{"compound": "Ba(HF2)F", "space_group": "P42/mnm", "method": "r²SCAN+rVV10", "enthalpy of formation [eV/atom]": -3.20}